First-principles data

Formula & Symmetry & Case & lab value & Functional & Remark & Result \\
\hline
Hf3Nb2CN4 & R-3m & +3.6% shear strain between [1-100] and [0001] & - & PBEsol & - & mean nearest-neighbor separation 2.189 Å; shortest N–X distance (X in the first shell) 2.190 Å; maximum first-shell bond length around nitrogen 2.302 Å \\
SnSe & Pnma & on the lattice of GeSe & - & rev-vdW-DF2 & - & mean nearest-neighbor separation 2.726 Å; mean distance between the tin site and the 3 closest atoms 2.757 Å \\
tetragonal PbTiO3 & P4mm & - & a = 3.902, c = 4.143 Å (tetragonal perovskite) & PBEsol & - & mean nearest-neighbor separation 1.999 Å; cell parameter a 3.875 Å; minimum Pb–neighbor distance d_min 2.509 Å \\
cotunnite (PbCl2) & Pnma & +2.25% biaxial strain in the (010) plane, other dimensions held & - & r2SCAN & - & mean nearest-neighbor separation 2.839 Å; shortest Cl–X distance (X in the first shell) 2.807 Å; maximum first-shell bond length around chlorine 3.242 Å \\
2H-Ge & - & +2.4% uniaxial strain along [11-20], other dimensions held & - & PBEsol & - & mean nearest-neighbor separation 2.471 Å; shortest Ge–X distance (X in the first shell) 2.471 Å; maximum first-shell bond length around germanium 2.485 Å \\
VTa2NbO8 & Cmmm & -3% biaxial strain in the (010) plane, other dimensions held & - & PBEsol & - & mean nearest-neighbor separation 1.959 Å; shortest Ta–X distance (X in the first shell) 1.943 Å; maximum first-shell bond length around tantalum 2.047 Å \\
CaMgF4 & P4/mmm & +2% biaxial strain in the (100) plane, other dimensions held & - & PBE & - & mean nearest-neighbor separation 2.270 Å; shortest Mg–X distance (X in the first shell) 2.242 Å; maximum first-shell bond length around magnesium 2.272 Å \\
AlInAu2Sb4 & P222 & on the lattice of AlInGa2Sb4 & - & PBEsol & - & mean nearest-neighbor separation 2.837 Å; mean distance between the gold site and the 6 closest atoms 2.909 Å \\
In7AlP3Sb5 & P3m1 & +2.4% biaxial strain in the (0001) plane, other dimensions held & - & PBEsol & - & mean nearest-neighbor separation 2.673 Å; shortest Sb–X distance (X in the first shell) 2.787 Å; maximum first-shell bond length around antimony 2.856 Å \\
ScN & F-43m & on the lattice of GaN & - & PBE & - & mean nearest-neighbor separation 1.971 Å; mean distance between the scandium site and the 4 closest atoms 1.971 Å \\
ZrSF2 & P4/mmm & - & - & r2SCAN & doubtful & mean nearest-neighbor separation 2.175 Å; mean distance between the zirconium site and the 4 closest atoms 2.086 Å \\
Cs2TiGe3O9 & P63/m & +1.5% biaxial strain in the (0001) plane, other dimensions held & - & PBE & - & mean nearest-neighbor separation 1.977 Å; shortest O–X distance (X in the first shell) 1.746 Å; maximum first-shell bond length around oxygen 1.827 Å \\